Calculations on Sr2RhAu (Amm2) with r²SCAN yield an interband ε_2 at 0.5 eV of 40, an interband ε_2 at 0.75 eV of 36, an interband ε_2 at 1 eV of 26, an interband ε_2 at 1.25 eV of 20, an interband ε_2 at 1.5 eV of 19 and an interband ε_2 at 2 eV of 17.
Calculations on ZnInP (R3̄m) with r²SCAN yield an interband ε_2 at 0.5 eV of 1.2, an interband ε_2 at 0.75 eV of 1.4, an interband ε_2 at 1 eV of 3.9, an interband ε_2 at 1.25 eV of 16, an interband ε_2 at 1.5 eV of 23 and an interband ε_2 at 2 eV of 31.
With r²SCAN, we obtain for Pd₃Zn₃Al (R3̄m) an interband ε_2 at 0.5 eV of 141, an interband ε_2 at 0.75 eV of 108, an interband ε_2 at 1 eV of 38, an interband ε_2 at 1.25 eV of 23, an interband ε_2 at 1.5 eV of 15 and an interband ε_2 at 2 eV of 7.3.
With r²SCAN, we obtain for Ni₁₂As₅ (I4/m) an interband ε_2 at 3 eV of 9.9 and an interband ε_2 at 5 eV of 6.6.
With r²SCAN, we obtain for V6NiSi (Pm-3) an interband ε_2 at 3 eV of 18 and an interband ε_2 at 5 eV of 11.
With r²SCAN, we obtain for Y4AuAl12 (Im-3m) an interband ε_2 at 0.5 eV of 101, an interband ε_2 at 0.75 eV of 43, an interband ε_2 at 1 eV of 37, an interband ε_2 at 1.25 eV of 34, an interband ε_2 at 1.5 eV of 33 and an interband ε_2 at 2 eV of 29.
With r²SCAN, we obtain for Ta5NbW6 (Immm) an interband ε_2 at 0.5 eV of 21, an interband ε_2 at 0.75 eV of 19, an interband ε_2 at 1 eV of 21, an interband ε_2 at 1.25 eV of 21, an interband ε_2 at 1.5 eV of 22 and an interband ε_2 at 2 eV of 15.
Calculations on HfZr₉In₂ (P4/mmm) with r²SCAN yield an interband ε_2 at 0.5 eV of 87, an interband ε_2 at 0.75 eV of 72, an interband ε_2 at 1 eV of 52, an interband ε_2 at 1.25 eV of 45, an interband ε_2 at 1.5 eV of 30 and an interband ε_2 at 2 eV of 21.